According to CAM-B3LYP, MgLiCsS$_2$ in I$\bar{4}$m2 has a calculated minimum direct band gap of 7.515 eV.

At the DFT-r2SCAN level, BiMgBaH in P3m1 shows an average electron effective mass of 0.25 m_e.

According to r²SCAN+SOC, NbTaLu$_2$Se$_8$ in C2 has an average volume per atom of 24.2 Å3/atom.

According to DFT-PBEsol, Zr2TaNb5O12 in P1 (remark: without LO-TO splitting) has a maximum zone-center phonon frequency (no LO-TO splitting) of 763 cm-1.